Formula & Space group & Functional & Result \\
\hline
La2Co2Ga2N & C2/m & r2SCAN & volume per atom 18.5 Å^3/atom \\
Ta2NbMo5 & I4/mmm & r2SCAN & avg. Bader charge (Ta) 0.57 e; avg. Bader charge (Nb) 0.65 e; avg. Bader charge (Mo) -0.36 e \\
C4H12F3FeN2O4S & P-1 & r2SCAN+rVV10 & energy separation to the next valence band of the same spin 0.28 eV; energy separation between the spin-up and spin-down valence-band maxima 0.11 eV \\
Ag$_2$CdF$_8$Ga & P2/m, #10 & r2SCAN & 300 K effective density of valence-band states N$_V$ 5.3e+20 cm⁻³; energy separation to the next valence band of the same spin 0.22 eV; energy separation between the spin-up and spin-down valence-band maxima 0.37 eV \\
Y2Zn16In & R3m & r2SCAN & avg. Bader charge (Y) 1.61 e; avg. Bader charge (Zn) -0.19 e; avg. Bader charge (In) -0.17 e \\
As$_2$Bi$_3$O$_{10}$ & P$\bar{1}$, #2 & r2SCAN & convex hull distance ΔE$_{hull}$ 61 meV/atom; cohesive energy (E$_{coh}$) 4.04 eV atom⁻¹; ρ 7.26 g/cc; spin-orbit-corrected formation energy per atom -1.200 eV atom⁻¹ \\
Mo$_2$NbTa$_2$Ti$_4$ & P$\bar{1}$, #2 & r2SCAN & CIE L* 77; colour parameter a* 5; colour coordinate b* 1; CIE 1976 a,b chroma 5 \\
K$_3$O$_4$Pu & Cmmm, #65 & r2SCAN & electron density-of-states effective mass 23 m0; 300 K effective density of conduction-band states N$_C$ 2.8e+21 cm⁻³; energy difference from the first conduction band to the next with the same spin 0.08 eV; m$_h$* 7.0 m0; valence band DOS mass 11 m0; 300 K effective density of valence-band states N$_V$ 9.7e+20 cm⁻³ \\
Pd$_4$Sn$_{12}$Sr & Im$\bar{3}$, #204 & r2SCAN & shortest Pd–Sn bond length 2.68 angstrom; shortest Sr–Sn bond length 3.61 angstrom \\
Ba$_3$Bi$_2$O$_9$Th & P$\bar{3}$m1, #164 & r2SCAN & 5p orbital population per Ba atom (occupied states) 5.9; occupied Ba 5p band centre relative to E$_F$ -13.56 eV; 6s orbital population per Bi atom (occupied states) 1.4; occupied Bi 6s band centre relative to E$_F$ -9.23 eV; 6p orbital population per Bi atom (occupied states) 1.2; occupied Bi 6p band centre relative to E$_F$ -5.41 eV \\
La$_4$NiSn$_2$ & P2$_1$/m, #11 & r2SCAN & 5s orbital population per Sn atom (occupied states) 1.4; occupied Sn 5s band centre relative to E$_F$ -7.12 eV; 5p orbital population per Sn atom (occupied states) 3.0; occupied Sn 5p band centre relative to E$_F$ -1.72 eV \\
CoSn(PO4)2 & P21/m & HSE06 & calculated VBM–CBM gap 3.55 eV \\
BBe$_2$FO$_3$ & R$\bar{3}$c, #167 & r2SCAN & electron density-of-states effective mass 0.62 m0; 300 K effective density of conduction-band states N$_C$ 1.2e+19 cm⁻³; CB1–CB2 separation 1.93 eV; m$_h$* 2.3 m0; valence band DOS mass 3.7 m0; 300 K effective density of valence-band states N$_V$ 1.8e+20 cm⁻³ \\
Co$_5$Ga$_6$Mn & Immm, #71 & r2SCAN & avg. Bader charge (Mn) 0.42 e; avg. Bader charge (Co) -0.34 e; avg. Bader charge (Ga) 0.22 e \\
CsO$_4$RbRe & I$\bar{4}$, #82 & HSE06 & calculated lowest direct bandgap 2.24 eV \\
CaO$_2$SSn & P4mm, #99 & r2SCAN & r²SCAN bandgap excluding SOC 1.19 eV \\